DFT results

Crystal & Symmetry & Case & Theory & Remark & Calculated band gap [eV] & experiment \\
\hline
infinite-layer LaNiO2 & - & - & r²SCAN+SOC & - & 0.00 & - \\
InS & No. 92 & - & DD-RSH-CAM & - & 3.23 & InS (orthorhombic, Pnnm): band gap 1.9 eV \\
MnFePtNi5 & No. 38 & - & LDA & - & 0.00 & - \\
Pb3S2Te & P-3m1 & P3m1 order with 17% unlike pairs & mBEEF & - & 0.68 & - \\
HfZrNiCo & F-43m & - & PBEsol & - & 0.00 & - \\
A15 V3Co & - & ε_biax = +2% in the (110) plane & HISS & - & 0.00 & - \\
ordered Mg0.5Cd0.5Se0.5Te0.5 & No. 160 & ε_biax = -1% in the (10-10) plane & HSE06 & - & 1.81 & - \\
Sr4Pb3O10 & No. 139 & - & mTASK & doubtful: the gap is so narrow that the bands may be crossed or inverted & 0.13 & - \\